Ti2PtSi2 (space group P4/mbm), (100) surface, 15.4 Å film | PET-MAD-S 1.6 (machine-learned potential) | surface energy 2.10 J/m²
Rb2LiAlH6 (space group Fm-3m), (110) surface, 8.4 Å film | MACE-MPA-0 (machine-learned potential) | surface energy 0.39 J/m²
rock-salt SnTe (space group Fm-3m), (11-20) surface, 8.9 Å film | LDA (remark: doubtful: it includes the strain energy of another functional's geometry) | surface energy 0.39 J/m²
monoclinic ThLi2K2S4 (space group C2/m), (010) facet, 6.2 Å thin film | HSE06 | surface energy 0.70 J/m²
tetragonal AuPdPt4 (space group P4/mmm), (110) facet, 7.9 Å thin film | PBEsol | surface energy 2.03 J/m²
tetragonal AlZnAu2La (space group I-4m2), (100) facet, 8.4 Å thin film | r2SCAN+SOC (remark: doubtful: it includes the strain energy of another functional's geometry) | surface energy 1.20 J/m²
rhombohedral Zn4CdSe2Te3 (space group R3m), (11-20) facet, 8.4 Å thin film | r2SCAN+SOC (remark: doubtful: it includes the strain energy of another functional's geometry) | surface energy 0.24 J/m²
trigonal HgCd2Se2Te (space group P3m1), (11-20) facet, 8.8 Å thin film | r2SCAN+D3(BJ) | surface energy 0.36 J/m²
monoclinic In5Ir2 (space group C2/c), (001) facet, 3.8 Å thin film | PET-OMAD-S (machine-learned potential) | surface energy 1.06 J/m²
BaAu3Bi3 (space group P63/m), (0001) surface, 12.0 Å film | r2SCAN (remark: doubtful: it includes the strain energy of another functional's geometry) | surface energy 0.41 J/m²
tetragonal TiHfGe (space group I4/mmm), (001) facet, 22.1 Å thin film | PBEsol | surface energy 2.00 J/m²
tetragonal Sn2ZrHfS8 (space group I-4m2), (100) facet, 8.3 Å thin film | PET-MAD-S 1.6 (machine-learned potential) | surface energy 0.30 J/m²
monoclinic Ge3Se4 (space group C2/m), (010) facet, 3.7 Å thin film | PBEsol | surface energy 0.27 J/m²
monoclinic Ga3Co7 (space group C2/m), (010) facet, 6.0 Å thin film | PBEsol | surface energy 2.04 J/m²
trigonal Al3Co (space group P-3m1), (10-10) facet, 14.6 Å thin film | SevenNet-l3i5 (machine-learned potential) | surface energy 1.03 J/m²
tetragonal NbTa2O6 (space group P42/mnm), (001) facet, 13.0 Å thin film | r2SCAN+D3(BJ) | surface energy 2.14 J/m²
YWO4 (space group C2/c), (010) surface, 16.4 Å film | HSE06 (remark: doubtful: it includes the strain energy of another functional's geometry) | surface energy 0.58 J/m²
monoclinic In2O3 (space group C2/m), (001) facet, 13.2 Å thin film | PBEsol | surface energy 0.87 J/m²
tetragonal W8V (space group I4/mmm), (110) facet, 19.9 Å thin film | PBEsol | surface energy 3.52 J/m²
tetragonal Ni3Pd2PtFe4 (space group P4mm), (110) facet, 7.4 Å thin film | PBEsol | surface energy 2.30 J/m²
tetragonal AlMg2NaS4 (space group I-42m), (100) facet, 6.0 Å thin film | r2SCAN | surface energy 0.77 J/m²
tetragonal Pd2Mg4Ca (space group P42/mnm), (001) facet, 6.6 Å thin film | HSE06 (remark: doubtful: it includes the strain energy of another functional's geometry) | surface energy 0.90 J/m²
hexagonal CuNiTa (space group P-6m2), (11-20) facet, 8.3 Å thin film | PBEsol | surface energy 2.68 J/m²
BaRuP (space group P4/nmm), (100) surface, 8.1 Å film | LDA (remark: doubtful: it includes the strain energy of another functional's geometry) | surface energy 1.07 J/m²